According to r2SCAN+rVV10, pseudomorphic Nb/c-TaN(100) with a clean substrate surface (2-ML overlayer) (remark: includes a change of the substrate itself; a soft, vacancy-free slab, unlike the real crystal) has a Bader charge q per atom, first atomic layer of 0.33 e.